Within GGA-PBEsol, the (111) surface of vacancy-ordered double perovskite Rb2PdCl6 [Fm-3m] (17.1 Å film) is found to have a mean distance to the nearest neighbour of 2.566 Å, a distance between the film's outermost nuclei of 14.10 Å and a shortest distance between two atoms of 2.316 Å.

Within GGA-PBE, a (110) film of Mn1 Ni2 Si1 (about 8 Å thick, with Be for the outermost Mn) is found to have a mean distance to the nearest neighbour of 2.334 Å, a height between the outermost atoms of 5.863 Å and a distance from a replaced site to the nearest atom of the rest of the film of 2.270 Å.

The (010) surface of TiTaSi4 [Amm2] (7.1 Å film) was studied in GGA-PBEsol, where its mean distance to the nearest neighbour equals 2.471 Å, its distance between the film's outermost nuclei equals 5.816 Å and its shortest distance between two atoms equals 2.371 Å.

N6 Sc5 Y1(100) [C2/m] (13.8 Å film) was studied in GGA-PBE, where its mean distance to the nearest neighbour equals 2.241 Å, its distance between the film's outermost nuclei equals 11.51 Å and its shortest distance between two atoms equals 2.191 Å.

A sheet of Cl2 Hf4 P2 S1 Se3 was studied in GGA-PBEsol, where its mean distance to the nearest neighbour equals 2.553 Å, its height between the outermost atoms equals 3.131 Å, its lattice constant a equals 7.310 Å, its lattice constant b equals 12.74 Å, its mean distance from S to its 3 nearest neighbours equals 2.546 Å and its mean distance from Se to its 3 nearest neighbours equals 2.644 Å.

A sheet of antimony telluride [Pnma] (3 layers) was studied in PBE+D3(BJ), where its mean distance to the nearest neighbour equals 2.906 Å, its height between the outermost atoms equals 18.75 Å and its mean spacing of the layers equals 6.463 Å.

Cd1 Pb1(11-20) [R-3m] (10.1 Å film) was studied in GGA-PBEsol, where its mean distance to the nearest neighbour equals 3.045 Å, its distance between the film's outermost nuclei equals 8.650 Å and its shortest distance between two atoms equals 2.987 Å.

Li1 Zn1(110) [Pm-3m] (10.7 Å film) was studied in GGA-PBEsol, where its mean distance to the nearest neighbour equals 2.613 Å, its distance between the film's outermost nuclei equals 9.580 Å and its shortest distance between two atoms equals 2.525 Å.

A sheet of GeSnSTe [Amm2] (3 layers) was studied in rev-vdW-DF2, where its mean distance to the nearest neighbour equals 2.663 Å, its height between the outermost atoms equals 14.89 Å and its mean spacing of the layers equals 5.962 Å.

A sheet of Sb2 Sn1 Te4 [R-3m] (1 layer) was studied in rev-vdW-DF2, where its mean distance to the nearest neighbour equals 3.069 Å, its height between the outermost atoms equals 11.16 Å and its lattice constant a equals 4.333 Å.

rutile tin dioxide(100) [P42/mnm] (7.2 Å film) was studied in GGA-PBEsol, where its mean distance to the nearest neighbour equals 2.031 Å, its distance between the film's outermost nuclei equals 6.892 Å and its shortest distance between two atoms equals 2.012 Å.

Within GGA-PBEsol, the (010) surface of FeNiB2 [P21/m] (9.0 Å film) (remark: doubtful) is found to have a mean distance to the nearest neighbour of 1.924 Å, a distance between the film's outermost nuclei of 7.451 Å and a shortest distance between two atoms of 1.759 Å.

B20 iron monosilicide(001) (4.4 Å film) was studied in r²SCAN, where its mean distance to the nearest neighbour equals 2.320 Å, its distance between the film's outermost nuclei equals 3.163 Å and its shortest distance between two atoms equals 2.281 Å.

Within GGA-PBE, dinickel silicide(110) [Fm-3m] (5.6 Å film) is found to have a mean distance to the nearest neighbour of 2.263 Å, a distance between the film's outermost nuclei of 3.805 Å and a shortest distance between two atoms of 2.249 Å.

Within GGA-PBE, wurtzite indium arsenide(10-10) [P63mc] (3.8 Å film) is found to have a mean distance to the nearest neighbour of 2.642 Å, a distance between the film's outermost nuclei of 2.055 Å and a shortest distance between two atoms of 2.642 Å.

A sheet of Hf1 Se2 Te2 Zr1 [P2/m] (1 layer) was studied in PBE+D3(BJ), where its mean distance to the nearest neighbour equals 2.747 Å, its height between the outermost atoms equals 3.779 Å, its lattice constant a equals 3.760 Å and its lattice constant b equals 6.635 Å.